DFT results

| compound | space group | functional | volume per atom [Å3/atom] |
|---|---|---|---|
| AlHf2NbO8 | Cmm2 | GGA-PBEsol | 11.3 |